Crystal & Symmetry & System & Functional & Result \\
\hline
AuFeI$_4$ & #82 & in the unit cell of AgFeI$_4$ & DFT-PBEsol & lowest q = 0 optical phonon frequency ν$_{opt}$ (minus sign if imaginary) 25.35 cm-1 \\
Li5BrI4 & I4/mmm & - & DFT (r2SCAN) & mass per unit volume 3.956 g cm⁻³; average nearest-neighbor distance ⟨d$_{NN}$⟩ 2.848 Å; cell length a 4.195 Å; lattice constant c 29.68 Å; average distance from the Li site to its 6 nearest neighbors 2.969 Å \\
V$_2$Sn$_3$S$_7$Se$_3$ & #156 & - & r2SCAN+D3(BJ) & total magnetic moment per atom 0.14 μB per atom \\
Cs2CdBr & Cmcm & - & DFT (r2SCAN) & electronic DOS in a window of about ±0.4 eV centered on the Fermi energy 0.410 states/eV per atom; highest Γ-point phonon frequency of the simulation cell 120.8 cm-1 \\